Computed values

crystal & space group & system & functional & remark & result \\
\hline
Sr4CaTe5 & I4/mmm & - & r2SCAN+rVV10 & - & Sr root mean square displacement (1D RMSD) at 298 K 0.106 Å; Ca root mean square displacement (1D RMSD) at 298 K 0.121 Å; Te root mean square displacement (1D RMSD) at 298 K 0.104 Å \\
cubic Cd3ZnO4 & P-43m, cubic & free carriers (electrons) & HSE06+SOC & - & Seebeck coefficient α for a doping density of 1e+18/cm³ at 300 K -271 uV/K; Seebeck coefficient α for a doping density of 1e+19/cm³ at 300 K -106 uV/K; Seebeck coefficient α for a doping density of 1e+20/cm³ at 300 K -29 uV/K \\
β-NaFeO2-type MgSiN2 & - & 600 K & DFT-r2SCAN & - & phonon frequency below which 50% of the heat is carried 119 cm⁻¹; phonon frequency below which 90% of the heat is carried 334 cm⁻¹ \\
Sn2S3 & P21/m & at 300 K & r2SCAN+rVV10 & - & median v_g of heat-carrying phonons along the direction of lowest κ 1.5 km/s; median relaxation time of heat-carrying phonons along the lowest-κ direction 52 ps \\
BeCN2 & I-4m2 & - & DFT-r2SCAN & - & frequency of the highest phonon mode 2313 cm⁻¹; highest long-wavelength LO phonon frequency ω_LO 2307 cm⁻¹; centroid of the phonon DOS 704 cm⁻¹; Debye temperature from the mean lattice vibrational frequency 1350 K; largest frequency gap in the phonon band structure 726 cm⁻¹; zero-point energy correction 130.9 meV atom⁻¹ \\
tetragonal CaCu2O4 & I4_1/a, tetragonal & holes in the valence band & r2SCAN+SOC & The undoped crystal's own electrons and holes change the coefficient by 10 μV/K or more up to 10¹⁸ per cm³ at 600 K and up to 10¹⁹ at 900 K, and the second set's often at heavier doping and lower temperature too. Those values, of which some even have their sign reversed, hang on the gap, and on giving electrons and holes the same relaxation time. r2SCAN usually makes a gap too narrow; The holes are so heavy that they may hop rather than move in bands, which the calculation assumes & Seebeck coefficient α for a doping density of 1e+18/cm³ at 600 K 778 uV/K; Seebeck coefficient α for a doping density of 1e+19/cm³ at 600 K 644 uV/K; Seebeck coefficient α for a doping density of 1e+20/cm³ at 600 K 446 uV/K; Seebeck coefficient α for a doping density of 1e+21/cm³ at 600 K 246 uV/K \\
triclinic Ni3Fe4(PO4)6 & P-1, triclinic & - & r2SCAN+U and HSE06 & - & ion-clamped dielectric constant 3.51; ionic dielectric constant 6.17; n 1.87; optical anisotropy Δn 0.064; sub-bandgap reflectance 0.092; electronic polarisability 43.9 Å³ per formula unit \\
trigonal BiPtAlO6 & P-31c, trigonal & 600 K & DFT-r2SCAN & - & lattice thermal conductivity along the a axis 8.6 W/(m·K); κ_ph ∥ b 8.6 W/(m·K); phonon thermal conductivity parallel to c 8.1 W/(m·K) \\